Q: What does GFN1-xTB (tight binding) give for trigonal W$_{2}$Nb$_{2}$Se$_{7}$Te (space group P3m1)?
A: The compression modulus is 58 GPa.

Q: What does MACE-MPA-0 (machine-learned potential) give for Cu4InGa3O8 (space group C2/m)?
A: The compression modulus is 127 GPa.

Q: What does MACE-MPA-0+D3(BJ) (machine-learned potential) give for ZnSe (zinc monoselenide)?
A: The compression modulus is 65 GPa.
Measurements on ZnSe (F-43m) find a bulk modulus of 61.8 GPa.

Q: What does MACE-MPA-0 (machine-learned potential) give for Zr2Mo2InTe8 (space group Imm2)?
A: The compression modulus is 42 GPa.

Q: What does PW91 give for Pd (palladium)?
A: The compression modulus is 173 GPa.
In the lab, it shows a bulk modulus of 180.8 GPa (fcc).

Q: What does SevenNet-0 (machine-learned potential) give for trigonal Au$_{3}$Cu$_{5}$Sb$_{8}$ (space group P$\bar{3}$m1)?
A: The compression modulus is 82 GPa.

Q: What does LDA give for YInN2 (space group P4/mmm)?
A: The compression modulus is 177 GPa.

Q: What does PBE+U give for rhombohedral Pb$_{2}$CuO$_{2}$Br (space group R$\bar{3}$m)?
A: The compression modulus is 58 GPa.

Task: estimate the PET-OMat-S (machine-learned potential) result for rhombohedral V$_{2}$CoNiSi$_{2}$ (space group R3m).
Answer: compression modulus 180 GPa

Task: estimate the GGA-PBE result for tetragonal CsGaF$_{4}$ (space group I$\bar{4}$m2).
Answer: compression modulus 12 GPa

Q: What does GGA-PBE give for LaCuZr2O6 (space group P4/mmm)?
A: The compression modulus is 160 GPa.

Task: estimate the PET-OMAD-S+D3(BJ) (machine-learned potential) result for SbInSe2Te (space group R3m).
Answer: compression modulus 50 GPa